Calculated properties

At the WC level, ScPt2Zn3 (space group P6/mmm) ((0001) in-plane biaxial strain of +1%) shows a N(E) within ~0.2 eV of EF of 0.563 states/eV per atom, a strain energy per atom of 2.148 meV per atom and an average in-plane stress (tensile positive) of 1.994 GPa.

According to PBEsol+D3(BJ), ZnCd5S2Te4 (space group P3m1) (remark: doubtful: the gap is so narrow that the bands may be crossed or inverted) has a calculated direct band gap of 0.110 eV.

According to PBEsol, Cu5AuAs2 (space group I4/mmm) (remark: doubtful) has a ⟨ε∞⟩ of 9.202 and an isotropically averaged refractive index n(λ → ∞) of 3.034.

At the WC level, CsTlK2I4 (space group P2/m) shows an electron band mass of 0.57 mₑ.